Calculated properties

Calculations on Ca2Rh12Ge7 (P-6) with DFT-r2SCAN yield a calculated band gap of 0.00 eV.